DFT results

[RPBE//rev-vdW-DF2] reaction Ir(CH2CHCH2)(CO)3(g) + 3 (CH3)2NNH2(g) → Ir(s) + 3 CH3NCH2(g) + 3 HCN(g) + 3 CO(g) + 11/2 H2(g) (remark: this method missed its lab check, putting depositions too far uphill): electronic reaction energy ΔEr = 6.05 eV, Gibbs free energy change at 200 °C for gaseous reactants and products each at 1 bar = -2.72 eV, Gibbs free energy change at 300 °C for gaseous reactants and products each at 1 bar = -4.20 eV, Gibbs free energy change at 400 °C for gaseous reactants and products each at 1 bar = -5.69 eV